Crystal	Symmetry	Theory	Result
Ta2Ge	I4/mcm	DFT-r2SCAN	plasma energy 3.73 eV; v$_F$,rms 3.90 ×10⁵ m/s; product of resistivity and mean free path 14.8 ×10⁻¹⁶ Ω m²; lowest plasma frequency ω$_p$ 3.35 eV; maximum plasma frequency 4.39 eV; electrical resistivity times electron mean free path (ρ·λ) for transport along the best axis 10.5 ×10⁻¹⁶ Ω m²
tetragonal Al$_2$GeSe	I$\bar{4}$2d	DFT-HSE06	theoretical energy gap 1.81 eV
δ-Y$_2$S$_3$	P2$_1$/m	DFT-r2SCAN	electron m* (∥ b) 0.40 mₑ; electron eff. mass (3° off the (100) normal) 1.1 mₑ; m$_e$* at 3° from c 3.8 mₑ
monoclinic LiBiSn$_2$Se$_4$	P2/m	DFT-HSE06	theoretical E$_{gap}$ with SO coupling 0.14 eV
Sr2Au3Zn2	Cmcm	DFT-r2SCAN	absorption cross section per unit volume of a small sphere in water from 400 to 700 nm 29 μm²/μm³; absorption cross section per unit volume of a small sphere in water from 700 to 1350 nm 4.8 μm²/μm³
monoclinic VO(OH)$_2$	C2/c	r2SCAN+U+rVV10	bulk modulus 80 GPa
tetragonal Sr$_2$ScNi$_3$As$_4$	P$\bar{4}$m2	DFT-r2SCAN	bulk resistivity times mean free path along the axis where the product is largest 137 ×10⁻¹⁶ Ω m²
orthorhombic TaWMo$_2$	Imm2	DFT-r2SCAN	Fermi-level DOS including spin-orbit effects 0.40 per eV per atom
triclinic Ag$_2$PdRuF$_8$	P$\bar{1}$	DFT-r2SCAN	principal EFG component V$_{zz}$ at the Ag site 3.02 ×10²¹ V/m²; EFG asymmetry parameter η at the Ag site 0.38; principal EFG component V$_{zz}$ at the Ru site 17.0 ×10²¹ V/m²; EFG asymmetry parameter η at the Ru site 0.69; unsigned quadrupole coupling constant (QCC) of Ru 189 MHz; highest zero-field quadrupole resonance frequency of the Ru nuclei 52.6 MHz
Sr3O2Cl2	C2/m	DFT-HSE06	theoretical energy gap 4.30 eV
orthorhombic BaCu$_3$In$_2$	Cmcm	DFT-r2SCAN	real part of the dielectric constant at a wavelength of 633 nm -8.4; imaginary relative permittivity (2nk) at 633 nm 18
Fr4ZnP2	R-3m	r2SCAN+rVV10	average volume per atom 43.7 Å³ per atom
monoclinic Ca$_4$InGe	C2/c	DFT-r2SCAN	unscreened free-electron (Drude) plasma energy 2.32 eV; minimum unscreened plasma energy over polarizations 0.43 eV; energy of the lowest plasmon mode 6.80 eV; localised surface plasmon Q factor (−ε$_1$/ε$_2$) for 633 nm light 0.42; fraction of incident sunlight absorbed by an opaque specimen 44 %; fraction of daylight transmitted by a 10-nm-thick film 40 %
tetragonal Zr$_2$PdPtCu$_2$In$_2$	P$\bar{4}$m2	DFT-r2SCAN	Fermi-level DOS including spin-orbit effects 0.38 per eV per atom
trigonal ZrPd$_2$P$_2$	P$\bar{3}$m1	DFT-r2SCAN	average volume per atom 16.6 Å³ per atom
triclinic C$_{10}$H$_{20}$MnO$_{12}$	P$\bar{1}$	r2SCAN+U+rVV10	bulk modulus 25 GPa